DFT results

[r2SCAN ΔSCF on r2SCAN+rVV10 geometries] surface-hydroxylated m-ZrO2(-111) (4.5 OH_br/nm²), N atom (in C2H6NZr; bonded to 2 C and Zr) of the adsorbed product of the step O-H* + (O)2Zr(NMe2)2* → (O)3Zr(NMe2)* + HNMe2 (earlier: Zr(NMe2)4 binds at O-H and loses NMe2 as HNMe2, then the grafted group loses NMe2 as HNMe2 to another O-H), coverage 0.75 per nm² (remark: its lab check passed, but had no case like this; the product may have lower forms): N 1s BE (vs. E_vac of the adsorbate-free surface, one-point calibration to experiment) = 401.96 eV
[rev-vdW-DF2] reaction Ni(CH2CHCH2)(Cp)* → Ni(CH2CHCH)(Cp)* + H* on Ni/Si-terminated NiSi(111) precovered with 7.8 Ni per nm², 1.16 nm² cell (remark: this method missed its lab check on clean surfaces' barriers; the barrier may be far too high, as the path may not begin at the reactant's lowest pose): apparent activation barrier, referenced to the gas-phase reactant = -2.73 eV
[r2SCAN meta-GGA] ditantalum silicide [I4/mcm], freestanding [110]-oriented nanowire, 0.84 nm in diameter,, 30 atoms per repeat, as Ta20Si10, 300 K, current along the wire (remark: not checked against measurements; partly reconstructed from the ideal cut; magnetic here, unlike the bulk, perhaps spuriously; very sensitive to the Fermi level; another spin state competes): G_ball = 1.11 G₀, ballistic conductance per unit area = 0.155 ×10¹⁵ S/m², Sharvin conductance per unit area relative to the bulk value = 0.380, conductivity ratio σ/σ_bulk assuming equal, constant relaxation times = 0.181, majority-spin ballistic conductance fraction G_maj/(G_maj + G_min) = 21 %
[r2SCAN meta-GGA] B-doped InGaZnO4 (R3m, 25% of Zn sites substituted, 3.1×10²¹ cm⁻³), crystal with Ga and Zn in separate layers, periodic array of neutral dopants, at the undoped r2SCAN lattice, site symmetry m, no spin-orbit coupling (remark: the same calculation in HSE06 missed its lab check; the host is distorted throughout the cell; another form is close in energy, and other methods may prefer it): ΔEBM (pristine host, rigid-band model, equal electron density) = 1.984 eV, Drude effective mass of the dopant-free host with as many conduction electrons, modelled with rigid bands = 0.659 m_e, ħω_p (unscreened, undoped host in the RBA, equal electron density) = 2.53 eV